DFT results

Task: estimate the DFT-r2SCAN result for the 36 Ga atoms in a-In–Ga–Zn–O with cation ratio In:Ga:Zn = 2:3:1 (quenched, defect-free, sample ID 2) (remark: not checked against measurements; a learned potential made the glass).
Answer: average initial-state Ga 1s binding energy shift of the 23 atoms coordinated by 4 O, relative to the average over all Ga atoms 0.04 eV and average initial-state Ga 1s binding energy shift of the 12 atoms coordinated by 5 O, relative to the average over all Ga atoms -0.06 eV

Q: What does DFT-r2SCAN give for the 36 Ga atoms in a-In–Ga–Zn–O with cation ratio In:Ga:Zn = 1:2:1 (quenched, defect-free, sample ID 3) (remark: not checked against measurements; a learned potential made the glass)?
A: The average initial-state Ga 1s binding energy shift of the 24 atoms coordinated by 4 O, relative to the average over all Ga atoms is -0.03 eV and the average initial-state Ga 1s binding energy shift of the 11 atoms coordinated by 5 O, relative to the average over all Ga atoms is 0.11 eV.

Q: What does DFT-r2SCAN give for the 24 Ga atoms in amorphous InGaZnO4 of low density (5.53 g/cm³) (defect-free, quenched sample 7) (remark: not checked against measurements; a learned potential made the glass)?
A: The average initial-state Ga 1s binding energy shift of the 18 atoms coordinated by 4 O, relative to the average over all Ga atoms is 0.03 eV and the average initial-state Ga 1s binding energy shift of the 5 atoms coordinated by 5 O, relative to the average over all Ga atoms is -0.12 eV.

Q: What does DFT-r2SCAN give for the 14 Ga atoms in amorphous In-Ga-Zn oxide (In:Ga:Zn = 3:1:1) (defect-free, quenched sample 3) (remark: not checked against measurements; a learned potential made the glass)?
A: The average initial-state Ga 1s binding energy shift of the 12 atoms coordinated by 4 O, relative to the average over all Ga atoms is 0.01 eV.

Q: What does DFT-r2SCAN give for the 6 Ga atoms in a-In–Ga–Zn–O with cation ratio In:Ga:Zn = 10:1:1 (quenched, defect-free, sample ID 3) (remark: not checked against measurements; a learned potential made the glass)?
A: The average initial-state Ga 1s binding energy shift of the 3 atoms coordinated by 5 O, relative to the average over all Ga atoms is 0.06 eV.

Q: What does DFT-r2SCAN give for the 16 Ga atoms in amorphous In-Ga-Zn oxide (In:Ga:Zn = 4:2:3) (defect-free, quenched sample 6) (remark: not checked against measurements; a learned potential made the glass)?
A: The average initial-state Ga 1s binding energy shift of the 10 atoms coordinated by 4 O, relative to the average over all Ga atoms is 0.04 eV and the average initial-state Ga 1s binding energy shift of the 6 atoms coordinated by 5 O, relative to the average over all Ga atoms is -0.07 eV.

Q: What does DFT-r2SCAN give for the 12 Ga atoms in amorphous In-Ga-Zn oxide (In:Ga:Zn = 2:1:3) (defect-free, quenched sample 2) (remark: not checked against measurements; a learned potential made the glass)?
A: The average initial-state Ga 1s binding energy shift of the 9 atoms coordinated by 4 O, relative to the average over all Ga atoms is 0.03 eV and the average initial-state Ga 1s binding energy shift of the 3 atoms coordinated by 5 O, relative to the average over all Ga atoms is -0.09 eV.

Q: What does DFT-r2SCAN give for the 36 Ga atoms in amorphous In-Ga-Zn oxide (In:Ga:Zn = 1:3:2) (defect-free, quenched sample 7) (remark: not checked against measurements; a learned potential made the glass)?
A: The average initial-state Ga 1s binding energy shift of the 28 atoms coordinated by 4 O, relative to the average over all Ga atoms is 0.01 eV and the average initial-state Ga 1s binding energy shift of the 8 atoms coordinated by 5 O, relative to the average over all Ga atoms is -0.02 eV.

Task: estimate the DFT-r2SCAN result for the 48 Ga atoms in amorphous In-Ga oxide (In:Ga = 1:2) (defect-free, quenched sample 2) (remark: not checked against measurements; a learned potential made the glass).
Answer: average initial-state Ga 1s binding energy shift of the 29 atoms coordinated by 4 O, relative to the average over all Ga atoms 0.04 eV, average initial-state Ga 1s binding energy shift of the 14 atoms coordinated by 5 O, relative to the average over all Ga atoms -0.06 eV and average initial-state Ga 1s binding energy shift of the 5 atoms coordinated by 6 O, relative to the average over all Ga atoms -0.10 eV

Q: What does DFT-r2SCAN give for the 18 Ga atoms in amorphous In-Ga-O with In:Ga = 3:1 (quenched, defect-free, sample ID 2) (remark: not checked against measurements; a learned potential made the glass)?
A: The average initial-state Ga 1s binding energy shift of the 12 atoms coordinated by 4 O, relative to the average over all Ga atoms is 0.01 eV and the average initial-state Ga 1s binding energy shift of the 6 atoms coordinated by 5 O, relative to the average over all Ga atoms is -0.03 eV.

Q: What does DFT-r2SCAN give for the 24 Ga atoms in amorphous Ga-Zn-O with Ga:Zn = 1:2 (quenched, defect-free, sample ID 2) (remark: not checked against measurements; a learned potential made the glass)?
A: The average initial-state Ga 1s binding energy shift of the 22 atoms coordinated by 4 O, relative to the average over all Ga atoms is -0.03 eV.

Task: estimate the DFT-r2SCAN result for the 12 Ga atoms in a-In–Ga–Zn–O with cation ratio In:Ga:Zn = 3:1:2 (quenched, defect-free, sample ID 1) (remark: not checked against measurements; a learned potential made the glass).
Answer: average initial-state Ga 1s binding energy shift of the 9 atoms coordinated by 4 O, relative to the average over all Ga atoms -0.02 eV and average initial-state Ga 1s binding energy shift of the 3 atoms coordinated by 5 O, relative to the average over all Ga atoms 0.06 eV

Task: estimate the DFT-r2SCAN result for the 28 Ga atoms in a-In–Ga–Zn–O with cation ratio In:Ga:Zn = 2:2:1 (quenched, defect-free, sample ID 7) (remark: not checked against measurements; a learned potential made the glass).
Answer: average initial-state Ga 1s binding energy shift of the 18 atoms coordinated by 4 O, relative to the average over all Ga atoms 0.11 eV and average initial-state Ga 1s binding energy shift of the 9 atoms coordinated by 5 O, relative to the average over all Ga atoms -0.19 eV

Task: estimate the DFT-r2SCAN result for the 6 Ga atoms in amorphous In-Ga-Zn oxide (In:Ga:Zn = 5:1:6) (defect-free, quenched sample 2) (remark: not checked against measurements; a learned potential made the glass).
Answer: average initial-state Ga 1s binding energy shift of the 5 atoms coordinated by 4 O, relative to the average over all Ga atoms -0.02 eV